r2SCAN+rVV10 gives RuCp2 adsorbed on Si(111), with one OH on each top Si atom (0.87 intact molecules per nm²) (remark: an idealized termination) a shortest nonbonded distance from adsorbate Ru to surface H of 2.60 Å and a largest change in Ru-C bond length on adsorption of 0.018 Å.